DFT results

theta-CuAl2 [I4/mcm, tetragonal] / r2SCAN, for the best-conducting or the mean polarisation / lowest plasmon resonance energy (max-conductivity or avg. polarization) 16.30 eV
ScZr6N8 [Fm-3m, cubic] / phonons alone in r2SCAN, at 300 K / electron mean free path λ at 300 K (r2SCAN) 9.1 nm
CdSc2S4 [Fd-3m, cubic] / PBEsol, with the gap widened to HSE06's / optical dielectric constant ε∞ with the gap opened to match HSE06 6.2 / static dielectric constant with the band gap corrected to the HSE06 value 15.9
SrRhCd [P21/c, monoclinic], (11-1) slab / DFT-r2SCAN / E_surf 0.79 J/m²
CeVO4F [C2/m, monoclinic] / r2SCAN+U / calculated density 4.19 g/cm3 / energy above the lowest-energy combination of other phases -19 meV/atom
CaNiSi2O6 [C2/c, monoclinic] / r2SCAN+U (remark: without scattering by spins) / lattice thermal conductivity along the a axis at 300 K from the Boltzmann transport equation with r2SCAN+U 6.86 W/m-K / lattice thermal conductivity along the b axis at 300 K (BTE, r2SCAN+U) 5.97 W/m-K / κph ∥ c (300 K, BTE, r2SCAN with Hubbard U) 10.32 W/m-K / largest eigenvalue of κ_lat (r2SCAN+U, phonon BTE, T = 300 K) 10.50 W/m-K / orientation-averaged κph at 300 K with all elements monoisotopic (Boltzmann transport, r2SCAN with a Hubbard U correction) 7.84 W/m-K
CaBeSe2 [Fdd2, orthorhombic], (100) slab / DFT-r2SCAN / E_surf 0.32 J/m²
PbHg2O4 [C2/m, monoclinic] / Boltzmann equation in r2SCAN / proportion of κL due to wave-like phonon tunnelling at 300 K (Boltzmann equation, r2SCAN) 2.05 % / anisotropy factor κ_lat(max)/κ_lat(min) at T = 300 K from the BTE with the r2SCAN meta-GGA 2.93 / lowest principal lattice thermal conductivity at 300 K from the phonon Boltzmann equation with r2SCAN force constants 3.54 W/m-K / r2SCAN Boltzmann-equation mean phonon linewidth relative to frequency at 300 K 2.34 % / isotropic average of the lattice thermal conductivity at 300 K at the r2SCAN level 6.57 W/m-K